First-principles data

## Zr2Sn2PtS10 [P-3m1], neutral S vacancy (site 2 of 5), 45-atom cell
r²SCAN+D3(BJ) results
average outward relaxation of the first-neighbor shell around the defect: -0.011 Å
largest displacement magnitude among host-lattice atoms: 0.093 Å

## NbVC (niobium vanadium carbide) [P3m1, #156], neutral niobium on the vanadium site (site 2 of 3), 36-atom cell
DFT-r2SCAN results
average outward relaxation of the first-neighbor shell around the defect: 0.053 Å
largest displacement magnitude among host-lattice atoms: 0.057 Å

## Y2Ir4Ge3Si [P-4m2], neutral Ir vacancy (site 3 of 3), 30-atom cell
DFT-r2SCAN results
average outward relaxation of the first-neighbor shell around the defect: -0.170 Å
largest displacement magnitude among host-lattice atoms: 0.821 Å

## Ba2LuInSe5 (barium lutetium indium selenide) [P2_1, #4], neutral indium on the lutetium site, 36-atom cell
DFT-r2SCAN results
average outward relaxation of the first-neighbor shell around the defect: -0.010 Å
largest displacement magnitude among host-lattice atoms: 0.045 Å

## intermetallic CrAg7 [Fm-3m, #225], neutral silver-site vacancy (next to 12 Ag), 32-atom cell
DFT-r2SCAN results
average outward relaxation of the first-neighbor shell around the defect: -0.039 Å
largest displacement magnitude among host-lattice atoms: 0.039 Å

## MgCd2S2Se [Cm, #8], neutral cadmium-site vacancy (site 4 of 4), 36-atom cell
DFT-HSE06 results
average outward relaxation of the first-neighbor shell around the defect: -0.312 Å
largest displacement magnitude among host-lattice atoms: 0.892 Å

## InGaAs2 [Pmc21], neutral As vacancy (site 2 of 2), 32-atom cell
DFT-r2SCAN results
average outward relaxation of the first-neighbor shell around the defect: -0.172 Å
largest displacement magnitude among host-lattice atoms: 0.540 Å

## BaCuAs [P63/mmc], neutral Ba vacancy, 24-atom cell
DFT-r2SCAN results
average outward relaxation of the first-neighbor shell around the defect: -0.024 Å
largest displacement magnitude among host-lattice atoms: 0.068 Å

## ScRu6P4 [P-6m2], neutral Ru-on-P antisite (6-fold site), 33-atom cell
DFT-r2SCAN results
average outward relaxation of the first-neighbor shell around the defect: 0.047 Å
largest displacement magnitude among host-lattice atoms: 0.091 Å

## La2YIn3Te6 (lanthanum yttrium indium telluride) [C2/m, #12], neutral indium-site vacancy (site 1 of 2), 36-atom cell
DFT-r2SCAN results
average outward relaxation of the first-neighbor shell around the defect: 0.044 Å
largest displacement magnitude among host-lattice atoms: 0.069 Å

## Co5Ni3Si4 (cobalt nickel silicide) [Pm, #6], neutral nickel-site vacancy (site 2 of 3), 24-atom cell
DFT-r2SCAN results
average outward relaxation of the first-neighbor shell around the defect: -0.040 Å
largest displacement magnitude among host-lattice atoms: 0.305 Å

## intermetallic ScRhCu4 [F-43m, #216], neutral rhodium on the copper site, 24-atom cell
DFT-r2SCAN results
average outward relaxation of the first-neighbor shell around the defect: 0.050 Å
largest displacement magnitude among host-lattice atoms: 0.060 Å